Computed values

Q: What does HSEsol give for Ta3VC2P2 (space group P-3m1, no. 164)?
A: The density of states within about 0.4 eV of the Fermi level is 0.274 states/eV per atom.